Calculated properties

gaseous GaCl(NEtMe), name: chloro(ethylmethylamido)gallium; ωB97M-V//ωB97X-D3(BJ) (remark: not checked against measurements); vertical IE: 8.26 eV; electron affinity at the fixed neutral geometry: 1.62 eV; adiabatic electron affinity: 2.40 eV; vertical detachment energy (VDE) of the anion: 2.97 eV
Cl occupying the oxygen site in amorphous 1:1:4 In-Ga-Zn oxide, O site originally coordinated by Ga (1.84 Å), two Zn (1.99 and 2.25 Å) and In (2.18 Å); HSE06 (remark: a learned potential made the glass; not checked against measurements; one site in one model); (+/-) level's depth below the conduction band minimum: -0.40 eV
clean copper (111) surface, ordered monolayer of the thiol C2H6S (R-SH → RS* + ½ H2, R = ethyl), molecular coverage 3.64 nm⁻², 1 per periodic cell; BEEF-vdW on rev-vdW-DF2 geometries (remark: this kind of calculation missed its lab check; without the metal adatoms that real thiolates bind; such changes were mostly too negative); ΔΦ: -0.93 eV
H-terminated Si0.5Ge0.5(100)-(2×1) surface with one H per dimer atom, etch step H2O2(g) → H2O (near the surface, with no covalent bond to it) + O (on its neighbour Ge and the site's own Si), with the surface's Ge-Si parted (the first reaction of H2O2 near the Si-Ge dimer bond of (*Ge)2(*GeH)SiH), initial first coordination shell of one Si: H at 1.49 Å and Ge at 2.38, 2.39, 2.44 Å, in-plane cell area 1.22 nm²; transition-state theory on r2SCAN+rVV10 (remark: this method missed its lab check on barriers; another bond may react more easily; one random arrangement of the alloy); log10(rate/s⁻¹) per free site, from the gas at 1 Torr and 25 °C: -4.3; log10(rate/s⁻¹) per free site, from the gas at 1 Torr and 250 °C: -1.4; log10(rate/s⁻¹) per free site, from the gas at 1 Torr and 600 °C: 0.4; base-10 logarithm of the forward rate constant in s⁻¹ at 25 °C, with the adsorbed state as the initial state: 1.6; base-10 logarithm of the forward rate constant in s⁻¹ at 250 °C, with the adsorbed state as the initial state: 6.0; base-10 logarithm of the forward rate constant in s⁻¹ at 600 °C, with the adsorbed state as the initial state: 8.4
wurtzite GaN, (Li_Ga–B_Ga) defect complex, most stable geometry for each charge state; DD-r2SCAN (remark: not checked against measurements); relaxation volume for q = -2, EF at the VBM: -11.0 Å^3; relaxation volume ΔV_rel of the -2 charge state, Fermi energy at the conduction band edge: -23.0 Å^3; slope of defect formation energy vs. (001) biaxial tensile strain, charge state -2, Fermi level at VBM: 250 meV/%; strain derivative of the defect formation energy for uniaxial stress along [100] (tensile strain positive), charge state -2, EF at the VBM, minimum over defect orientations: 56 meV/%; strain coefficient of the formation energy (tension positive) for uniaxial loading along [100] with free lateral relaxation, most positive over orientations, charge -2, Fermi level at EV: 104 meV/%
beta-Si3N4 (P6_3/m, #176), Y_Si, spin state with total moment 2 μB for defect charge +1 and 1 μB for defect charge 0; HISS (remark: it has rearranged away from the named sites; such values missed their lab check); PL band width W(0 K) for electron capture by the +1 state: 0.68 eV
monoclinic HfO2, (H_i–Al_Hf) defect complex, spin state with total moment 1 μB for defect charge +1 and 0 μB for defect charge 0; DD-r2SCAN (remark: the same atoms are lower as another defect); total mass-weighted distortion ΔQ (+1/0): 3.08 amu^½ Å; maximum atomic displacement between charge states +1 and 0: 0.15 angstrom
SiHCl3_ads → SiHCl2_ads + Cl_ads on silicon-terminated Mo5Si3(110); RPBE//rev-vdW-DF2 (remark: the reactant is unbound in this method, so this means little); forward activation barrier from the adsorbed reactant: 0.69 eV
(11-20) surface of α-AlF3, reaction AlH* + F* + H2(g) → AlH2* + HF(g) at a top Al atom (originally bonded to 5 F), 1.39 nm^2 surface supercell; r2SCAN+rVV10 (remark: not checked against measurements); reaction energy ΔE for taking up the ligand: 2.38 eV
Cu2O(100) slab with 5.6 bridge-bonded OH per nm² (native Cu oxide model), reaction HfCpCl3 → Hf(C5H5)Cl2* + Cl* (with one of the surface's OH pulled off it and onto the Hf, so that the unit has no bond to the surface; HfCpCl3 = trichloro(cyclopentadienyl)hafnium), simulation cell cross-section 1.43 nm²; rev-vdW-DF2//r2SCAN+rVV10 (remark: r2SCAN+rVV10 missed its lab check on barriers; an approximate top, which may be no true saddle; includes a rearrangement of the surface); activation energy Ea referenced to the adsorbed state: 0.05 eV
gas-phase silylation TiCpCl3 + SiH4 → Ti(SiH3)CpCl2 + HCl; CCSD(T)//ωB97X-D3(BJ) (remark: not checked against measurements); ΔrH(298 K): 134.9 kJ/mol
Ru3LaB2 (P6/mmm, #191), structure optimized with r2SCAN; PBEsol; ρ₀λ product along a (constant mean free path approximation): 12.0 ×10⁻¹⁶ Ω m²; ρ₀λ product along c (constant mean free path approximation): 8.79 ×10⁻¹⁶ Ω m²; product of bulk resistivity and electron mean free path ρ0λ (constant λ, conductivity averaged over directions): 10.7 ×10⁻¹⁶ Ω m²
LaI (P63/mmc), r2SCAN structure; PBEsol + Boltzmann transport with a constant mean free path (remark: the same calculation in r2SCAN missed its lab check; the structure isn't fully relaxed; without dispersion, so weakly bound layers or chains may lie too far apart; so anisotropic that a polycrystal's value can lie far from the mean); apparent charge-carrier density from the modulus of the mean Hall constant at 295 K: 1.33 ×10²² cm⁻³; carrier Hall mobility normalised to a mean free path of 1 nm at 295 K: 1.50 cm2/V·s
appearance of Cl⁺ from gaseous HfCl3(OCH2CF3) under electron impact (co-products: HfCl2(OCH2CF3) + 2 e⁻); B2GP-PLYP-D3(BJ)//ωB97X-D3(BJ) (remark: not checked against measurements); thermochemical onset at 0 K: 18.19 eV
c-[CH(Si)CHCHCHCH] adsorbed on TaSi2(10-12) with Si termination; rev-vdW-DF2; adsorbate net charge from Bader charge analysis: -1.09 e; adsorption-induced work function change at a coverage of one adsorbate per 1.53 nm²: -0.46 eV; highest adsorbate normal-mode frequency (harmonic approximation): 3102 cm⁻¹
EtSH adsorbed on hydroxylated bixbyite In2O3(111), with 3.4 bridging OH per nm², coverage 0.56 per nm², intact; r2SCAN+rVV10 (remark: at best metastable, as a reacted form is lower in r2SCAN+rVV10); shortest bond from adsorbate S to surface In: 2.80 angstrom
amorphous hydrogenated silicon carbonitride (a-SiCN:H) containing 39 at.% hydrogen (Si36N22C28H54 model), one CO2 molecule, saddle-point configuration at one amorphous cell's bottleneck, nearest atom 2.18 Å from the bottleneck center in the gas-free matrix, minimum penetrant–matrix distance O–H 2.37 Å; r2SCAN+rVV10 (remark: the glass is a bond-switching model; for the intact gas, which may also react with the glass; the top is approximate, as no saddle converged); largest harmonic wavenumber of the guest species with the host immobilized: 2410 cm⁻¹; 2nd highest harmonic vibrational wavenumber of the guest in the rigid glass: 1350 cm⁻¹; rigid-host harmonic frequency ω of guest mode 3 (in descending order of frequency): 630 cm⁻¹; 4th highest harmonic eigenfrequency of the guest with the glass immobilised: 630 cm⁻¹; 5th highest harmonic eigenfrequency of the guest with the glass immobilised: 170 cm⁻¹; 6th highest harmonic eigenfrequency of the guest with the glass immobilised: 100 cm⁻¹
amorphous indium zinc oxide with an atomic In:Zn ratio of 1:1, O atom (bonded to 1 In and 2 Zn; 1.58 Å from the defect) at interstitial H (charge -1; as a hydroxyl; nearest metals Zn at 2.4 Å, Zn at 2.4 Å, Zn at 2.5 Å, In at 2.7 Å and In at 3.0 Å); r²SCAN (remark: not checked against measurements; a learned potential made the glass; it may ionize in a larger cell; metals trap two of the electrons, and in HSE06 such forms are almost never as stable as charge +1; without the cell's charged background, about 0.2 eV higher per unit of positive charge; with the core hole its sign may differ); O 1s XPS binding energy shift (initial-state approximation) referenced to the mean of all O sites in the defect-free film: -0.70 eV; change in the atom's initial-state O 1s binding energy on introducing the defect: -0.17 eV
H-saturated Si(111) (one H bonded to each top Si atom) after 3.5 H per nm² has been adsorbed, reaction H(g) → H(surface), 1.15 nm^2 surface supercell; RPBE//r2SCAN+rVV10 (remark: r2SCAN+rVV10 missed its lab check on metals; a rebuilt layer, which a real surface needn't reach); cumulative average reaction energy up to this coverage, starting from zero: -1.95 eV
wurtzite AlN with Mg on 16.7% of the cation sites and Ta on 8.33% of the cation sites, (0001) film at -2% biaxial strain, one quasi-random Al36Mg8Ta4N48 cell, lowest unconstrained path found for polarization reversal in 48 formula units; r²SCAN (remark: not checked against measurements); polarization switching barrier: 86.0 meV per formula unit
one Bi atom on a free-standing 1H-MoTe2 sheet with an isolated Mo vacancy; r2SCAN+rVV10 (remark: this method missed its lab check); Eb at the lowest-energy site, relative to the free atom (positive = bound): 2.68 eV; transition-state energy relative to the isolated atom, for passage through the sheet: -0.49 eV; most favourable site energy per Bi atom relative to bulk Bi: -0.13 eV; energy at the through-sheet saddle point with respect to bulk bismuth: 2.06 eV; most favourable site energy, adatom on the perfect sheet taken as zero: -2.31 eV; energy difference between the penetration transition state and an adatom on the pristine sheet, positive if the transition state is higher: -0.12 eV
wurtzite ZnO with Ca on 8.33% of the cation sites, stress-free, one quasi-random Zn44Ca4O48 cell; HSE06 (remark: not checked against measurements); vL along c at constant D: 6.24 km/s
charge-compensated Gd/Ti co-doped polar orthorhombic ZrO2 (Pca2_1) with Gd on 6.25% and Ti on 3.12% of cation sites and vacancies on 1.56% of O sites, no applied stress, one quasirandom Zr29Gd2TiO63 supercell, single-domain homogeneous reversal, Pbcm-mediated, O crossing from one side of the cation planes to the other; PBEsol (remark: not checked against measurements); polarization switching barrier: 123.6 meV per formula unit; relative energy of the reversed state (initial state = 0, dopants not redistributed): 6.1 meV per formula unit; spontaneous polarization Ps (half the switched charge along c): 67.0 μC cm⁻²
gas-phase dissociation B(allyl)Me2⁺ → BMe2 + allyl⁺; ωB97M-V//ωB97X-D3(BJ) (remark: not checked against measurements); E_diss at 0 K: 3.19 eV